Computed values

Formula  Symmetry  System  Functional  Remark  Result
Ga₂TeSe₂(010) surface  Cc  -  r2SCAN+rVV10  -  IP 4.99 eV
CuV₈O₂₀  P2/m  -  DFT (r2SCAN)  -  enthalpy of formation -2.37 eV per atom
ordered HgTe₀.₅Se₀.₅  Cmmm  -  r2SCAN+rVV10  -  cell volume per atom 33.5 A^3/atom
Fe2Al3  I4/mmm  -  DFT (r2SCAN)  -  volumetric mass density 5.15 g cm⁻³; cohesion energy 4.22 eV per atom; electronic DOS g(E_F) 0.544 per eV per atom
Cu₃MnScHfO₆  P6₃22  -  r2SCAN+U  -  largest altermagnetic splitting between spin-up and spin-down bands 0.05 eV; average altermagnetic spin splitting 0.007 eV; E(lowest non-altermagnetic order) − E(lowest altermagnetic order) 0.1 meV per magnetic atom
Cr2GaN  P63/mmc  double counting: fixed, bands: r2scan, kelvin: 600  r2SCAN+DMFT at 600 K with a fixed double counting  -  percentage of magnetic-ion-derived states at the poorer edge of the DMFT gap E_g, reported as 0 if E_g is zero or set by a wide band 0.00 %
Fe₆Si₂B(303̄1) surface  P6̄2m  -  DFT (r2SCAN)  -  surface energy γ 2.40 J/m^2
Li₁₀Fe₆V(PO₄)₈  P1  -  r2SCAN+U  -  volumetric mass density 3.44 g cm⁻³; energy relative to competing phases 21 meV atom⁻¹
Cd2TeS  I-42d  -  r2SCAN+rVV10  -  net magnetic moment μ 0.00 Bohr magnetons per atom
NaReO3  P4/mbm  -  hybrid DFT (HSE06)  the magnetic order is undecided  net magnetic moment μ 0.03 Bohr magnetons per atom
Sn4Se7  C2  -  G0W0 with spin-orbit coupling  -  theoretical energy gap 0.98 eV
RuSb₂O₆  P4₂/mnm  -  DFT (r2SCAN)  -  volumetric mass density 6.98 g cm⁻³; energy relative to competing phases 92 meV atom⁻¹; cohesion energy 4.47 eV per atom; electronic DOS g(E_F) 0.32 per eV per atom